DFT (PBEsol) predicts that the (0001) surface of Ru4Rh (P-3m1) (21.3 Å film) has a density of states N(E) averaged over approximately E_F ± 0.2 eV of 1.082 states/eV per atom. HSE06+D3(BJ) gives Sb incorporated on the Se sublattice (site 4 of 5) in Pt3Se10Zr2 (P-3m1, no. 164) (1 out of 30) a density of states N(E) averaged over approximately E_F ± 0.4 eV of 0.127 states/eV per atom. r2SCAN+rVV10 gives Sb incorporated on the Cd sublattice (site 1 of 3) in Cd3HgSe3Te (P3m1, no. 156) (dopant: Sb, 8.33%) a calculated max. energy gap near E_F of 0.266 eV and a calculated HOMO-LUMO gap of 0.000 eV. vdW-DF2 gives a neutral Ir-site vacancy (next to 11 Ir and 1 Pt) in Ir8Pt (I4/mmm, no. 139) (calculated in a cell of 27 atoms) a density of states N(E) averaged over approximately E_F ± 0.4 eV of 1.058 states/eV per atom. PET-OMAD-S (machine-learned potential) predicts that CdHgMg2SSe3 (Cm, no. 8) has a cell volume per atom of 26.4 A^3/atom. hybrid DFT (HSE06) predicts that C2SiTa(010) surface (Cm, no. 8) (6.5 Å thick film) (remark: doubtful) has a calculated bandgap of 0.46 eV. hybrid DFT (HSE06) predicts that the (110) surface of SrCaO2 (P4/mmm) (22.3 Å film) (remark: doubtful: two programs disagree under PBEsol) has a calculated bandgap of 3.67 eV. BEEF-vdW predicts that BiLaY(100) surface (P4/nmm, no. 129) (11.5 Å thick film) has a vacuum work function of 3.34 eV.